Simulation summary

| formula | space group | case | method | remark | result |
|---|---|---|---|---|---|
| cubic magnesium monoxide | #225 | in tension along [111], other stresses relaxed | HSE06 on r2SCAN geometries | past the first instability in r2SCAN; on a coarse k-mesh that may miss the band edges | band gap (at r2SCAN's highest stress) 0.29 eV |
| amorphous InGaZnO_x (In/Ga/Zn molar ratio 2/1/2) | - | O atom (neighbours In at 2.06 Å (which has 4 O), In at 2.09 Å (5 O), In at 2.25 Å (6 O), In at 2.54 Å (7 O); 2.5 Å from the defect) at an O vacancy holding one H (charge +1; as H on metal; the missing O was bonded to 3 In; nearest metals In at 2.1 Å, In at 2.1 Å, In at 2.6 Å, In at 3.3 Å and Zn at 3.5 Å) | HSE06 ΔSCF on r2SCAN geometries | not checked against measurements; a learned potential made the glass; without the cell's charged background, about 0.2 eV higher per unit of positive charge | core-level O 1s binding-energy shift (relative to its element's mean in the defect-free film) 0.44 eV |
| ZrO₂ (polar orthorhombic, No. 29) doped with Lu and Ta on 12.5% and 12.5% of the cation sites respectively | - | stress-free, one quasi-random Zr24Lu4Ta4O64 cell | DFT (LDA) | not checked against measurements | lattice constant a 5.209 Å; lattice constant b 5.013 Å; lattice constant c 5.032 Å |
| non-crystalline In-Ga oxide of metal composition In:Ga = 3:1 | - | Ga atom (with a share of the trapped electrons; neighbours O at 1.88, 1.90 and 1.93 Å; nearest metal In at 2.69 Å; 1.7 Å from the defect) at an O vacancy holding one H (charge -1; as H on metal; the missing O was bonded to 1 In and 2 Ga; nearest metals Ga at 1.7 Å, Ga at 1.9 Å, In at 2.0 Å, In at 3.2 Å and Ga at 3.2 Å) | DFT (r2SCAN) | such values missed their lab check; a learned potential made the glass; it may ionize in a larger cell; metals trap two of the electrons, and in HSE06 such forms are almost never as stable as charge +1 | quadrupole coupling C_Q of ⁷¹Ga -20.7 MHz; field-gradient asymmetry η 0.44 |
| aqueous-phase reaction between H₂SO₄ and Si(OH)(NHSiH₃)₃ giving Si(OH)(NHSiH₃)₂(OS(O)₂(OH)) and SiH₃(NH₂) | - | undissociated molecules at 1 mol/L in pure water, no explicit solvent | r2SCAN-D4/SMD//B3LYP-D4 | checked against only a few measurements | Gibbs energy of reaction at 25 °C -56.5 kJ/mol |
| amorphous form of InGaZnO₄ | - | O atom (neighbours Zn at 1.89 Å (which has 4 O), Zn at 2.03 Å (4 O), Zn at 2.04 Å (3 O), In at 2.45 Å (6 O); 2.59 Å from the defect) at an O vacancy (charge 0; the missing O was bonded to 1 In and 3 Zn; nearest metals Zn at 1.6 Å, Zn at 1.8 Å, In at 1.9 Å, Zn at 2.5 Å and Ga at 3.3 Å), 1 eV broadening, energy scale calibrated to ZnO's measured peak | r2SCAN with a full core hole | such values missed their lab check; a learned potential made the glass | onset of the O K-edge absorption (where the cross-section reaches 0.25 Mb) 531.40 eV; centroid of the O K-edge absorption (over 528 to 548 eV) 538.39 eV; peak energy of the O K-edge absorption (1st of 2 peaks) 533.2 eV; peak energy of the O K-edge absorption (2nd of 2 peaks) 537.2 eV |
| amorphous In-Ga-Zn oxide (In:Ga:Zn = 4:2:3) | - | Ga atom (neighbours O at 1.82, 1.84, 1.86 and 1.89 Å; nearest metal Ga at 2.94 Å), defect-free, quenched sample 6 | DFT (r2SCAN) | not checked against measurements; a learned potential made the glass | initial-state Ga 1s binding-energy shift (relative to its element's mean in the defect-free film) 0.10 eV |
| h-BN | P63/mmc | Cu on B's site | DD-RSH-CAM | - | distance from the Cu atom to its nearest neighbour, N (charge +1) 1.83 Å; displacement of the Cu atom from the lattice site (charge +1) 1.20 Å; distance from the Cu atom to its nearest neighbour, N (charge 0) 1.80 Å; displacement of the Cu atom from the lattice site (charge 0) 1.00 Å; distance from the Cu atom to its nearest neighbour, N (charge -1) 1.81 Å; displacement of the Cu atom from the lattice site (charge -1) 1.02 Å |
| tetragonal (P4mm) BaTiO₃(001) sandwiched between short-circuited Ag(001) electrodes | - | 16 cation planes thick, ending in TiO2 below and BaO above, fcc Ag strained to fit the film, abrupt single-domain model, polarized toward the top interface | r2SCAN+rVV10 | not checked against measurements | out-of-plane strain in the film's middle (relative to the bulk at the same in-plane lattice) 0.0 %; mean out-of-plane polar cation-anion offset in the bulk 0.14 Å |
| hydrogen-terminated Si(001)-2×1 surface with SB steps in the non-rebonded configuration | - | reaction Ge2H6(g) + H* → GeH3* + GeH4(g) (exchange with a surface group; the molecule's Ge atom gives one of its own H atoms to the leaving group, and takes the surface's) at a surface Si atom at a step's edge, 4.73 nm² cell | transition-state theory on ωB97M-V//r2SCAN+rVV10 with a CCSD(T) cluster correction | not checked against measurements | log10 of the rate of crossing the barrier in s⁻¹ (from the gas at 1 Torr, per free site, 400 °C) -6.9; log10 of the rate of crossing the barrier in s⁻¹ (from the gas at 1 Torr, per free site, 600 °C) -4.5; log10 of the rate of crossing the barrier in s⁻¹ (from the gas at 1 Torr, per free site, 800 °C) -3.0; log10 of the rate of crossing the barrier in s⁻¹ (from the gas at 1 Torr, per free site, 1000 °C) -2.0; log10 of the rate constant of crossing the barrier in s⁻¹ (from the adsorbed state, 400 °C) 0.8; log10 of the rate constant of crossing the barrier in s⁻¹ (from the adsorbed state, 600 °C) 3.7 |
| adsorbed HF on Si-terminated CoSi₂(111) | - | - | detailed balance with unit sticking on r2SCAN+rVV10//rev-vdW-DF2 | the same calculation in rev-vdW-DF2 missed its lab check on binding energies | log10 of the desorption rate constant in s⁻¹ (200 °C) 11.7; log10 of the desorption rate constant in s⁻¹ (300 °C) 12.0; log10 of the desorption rate constant in s⁻¹ (400 °C) 12.2 |
| single Ir atom on free-standing ML 1H-WS₂ with a pair of nearest-neighbour vacant S columns | - | at the transition state for passing through | r2SCAN+rVV10 | - | distance from the sheet's mid-plane 0.15 Å; Bader charge of Ir -0.83 e; Hirshfeld moment of Ir 0.05 μB; net spin moment 1 μB; shortest Ir-W distance 2.31 Å; deformation energy of the sheet 3.83 eV |